Q: What does r2SCAN molecular dynamics give for the recoil ejection of TiF from the surface of clean TiN(100) surface after addition of 1.4 F/nm² (COM kick to TiF along the outward normal, E_recoil = 8.762 eV, 5 Ti-N bonds to slab, group's Ti at depth 1.83 Å from topmost atom, A_cell = 0.71 nm², T = 0 K, one run)?
A: The net restoring force F acting on the recoiling TiF at 149.82 fs is 0.42 eV/Å.